{"formula": "rhombohedral SbCN3", "sg": "No. 167", "xc": "HSE", "ε_∞": 6.44, "min ω_opt(Γ) [cm⁻¹]": 206, "frequency of the highest optical mode at the Γ point (LO–TO splitting included) [cm⁻¹]": 1499}
{"formula": "monoclinic Ba2P2Se6", "sg": "No. 14", "xc": "r²SCAN", "ε_∞": 5.68}
{"formula": "monoclinic SrAlSiN3", "sg": "No. 9", "xc": "r²SCAN", "ε_∞": 4.56, "min ω_opt(Γ) [cm⁻¹]": 121, "frequency of the highest optical mode at the Γ point (LO–TO splitting included) [cm⁻¹]": 1048, "mean wavenumber of the polar vibrational modes [cm⁻¹]": 234}
{"formula": "orthorhombic calcium silver antimonide (CaAgSb)", "sg": "No. 62", "xc": "r²SCAN", "ε_∞": 13.83, "min ω_opt(Γ) [cm⁻¹]": 38, "frequency of the highest optical mode at the Γ point (LO–TO splitting included) [cm⁻¹]": 211}
{"formula": "Cs2Ag2ZrTe4", "sg": "C222", "xc": "r²SCAN", "ε_∞": 5.47, "frequency of the lowest-lying optical mode [cm⁻¹]": 36, "frequency of the highest optical mode at the Γ point (LO–TO splitting included) [cm⁻¹]": 234, "highest principal index of refraction": 2.40, "largest principal value of Z*(Zr) [e]": 2.34}
{"formula": "tetragonal GeAs4S4", "sg": "No. 88", "xc": "r²SCAN", "ε_∞": 7.70}
{"formula": "RbLu2F7", "sg": "Cmmm", "xc": "r²SCAN", "ε_∞": 2.28, "min ω_opt(Γ) [cm⁻¹]": 70, "frequency of the highest optical mode at the Γ point (LO–TO splitting included) [cm⁻¹]": 504}
{"formula": "rhombohedral Rb4Nb3SbO12", "sg": "No. 166", "xc": "r²SCAN", "ε_∞": 5.36, "min ω_opt(Γ) [cm⁻¹]": -182, "frequency of the highest optical mode at the Γ point (LO–TO splitting included) [cm⁻¹]": 825}